With DFT (PBEsol), we obtain for FeIr3 (Pm-3m) (+2.25% uniaxial strain along [110]) a net magnetic moment of 0.00 μB per atom. Measurements on MnSi (P213) find a saturation moment per atom of 0.2 μB (B20, spontaneous moment per Mn; helimagnetic in zero field). Calculations on B20 manganese silicide with r2SCAN meta-GGA yield a net magnetic moment of 1.01 μB per atom. Calculations on Mn2Cd5Ga (Pbam, #55) (constrained to the Mn2Zn5Ga lattice) with DFT (PBEsol) yield a net magnetic moment of 0.55 μB per atom. With mBEEF, we obtain for Pd6NiAu (P4/mmm, #123) (ferromagnetic configuration) (remark: doubtful) a net magnetic moment of 0.38 μB per atom. Calculations on Nb5CoZn4 (P4/mmm, #123) (constrained to the Hf5CoZn4 lattice) with r2SCAN+rVV10 yield a net magnetic moment of 0.24 μB per atom. Calculations on manganese perrhenate (P-3m1, #164) (biaxial ε_∥ = +1.5%, (0001) plane) with LDA+U (remark: not the ground state) yield a net magnetic moment of 0.45 μB per atom. Calculations on CsNaMnH6 (F-43m, #216) with DFT (PBEsol) yield a net magnetic moment of 0.33 μB per atom. Calculations on LiFeF6 (R-3) with PBEsol+SOC yield a net magnetic moment of 0.37 μB per atom.